Calculated properties

germanium(II) telluride (space group R-3m, rhombohedral) by r2SCAN+rVV10 → computed band gap with SOC 0.00 eV; vs lab value: GeTe (amorphous): optical gap 0.7 eV (298 K, Tauc extrapolation, optical absorption)
SbOF (space group Pbca) by r2SCAN+rVV10 → m*$_{DOS}$,h 3.8 m_e, N$_{v}$ at 300 K 1.8e+20 cm^-3, energy offset between the first and second valence bands 0.00 eV